[r²SCAN] NH4Sn2I5 (I222): average volume per atom = 37.2 Å3/atom
[r²SCAN] NiCoSe2 (Cm): maximum local magnetic moment = 2.20 μB, magnetization = 0.00 T, magnitude of the spin polarization at the Fermi level = 0.0 %, energetic preference for ferromagnetism over the lowest-lying alternative ordering = -161 meV per magnetic atom
[r²SCAN] Na2CrCl4 (P21/c): maximum local magnetic moment = 3.43 μB, magnetization = 0.00 T, energetic preference for ferromagnetism over the lowest-lying alternative ordering = -4 meV per magnetic atom
[r2SCAN+rVV10] GaIr3Se5 (Pmn21): compression modulus = 144 GPa
[r2SCAN+rVV10] CsInBr2 (Pmm2): magnetization M = 0.00 μB/atom
[r²SCAN] Ti2SnB (R3m): magnetization M = 0.00 μB/atom
[r²SCAN] Li2BC (P3m1): magnetization M = 0.00 μB/atom
[r2SCAN+rVV10] MnOF (P21/c): average volume per atom = 11.1 Å3/atom
[r²SCAN] KSrRuO4 (P4/nmm): calculated direct band gap = 0.67 eV
[r²SCAN] Li5V3O8 (R-3m): magnetization M = 0.00 μB/atom
[HSE] RbTaSe3 (Cmc21): calculated direct band gap = 0.19 eV
[r²SCAN] Yb3CdIn2 (P-3m1): calculated band-gap energy = 0.00 eV